At the rev-vdW-DF2 level, gaseous C14H36N8Si (SMILES CN(C)C(=N[Si](N=C(N(C)C)N(C)C)(N(C)C)N(C)C)N(C)C) (from the crystal with space group P21/c, 4 formula units per primitive cell, hypothetical packing copied from the Ge analogue) shows a μ of 4.61 D and an average Si–N bond length of 1.728 angstrom.
According to ωB97M-V//ωB97X-D3(BJ), the gas-phase dissociative electron attachment e⁻ + Re(O)Me → ReMe⁻ + O (remark: not checked against measurements; includes a large, rough spin-orbit shift) has a thermochemical threshold at 0 K of 5.79 eV.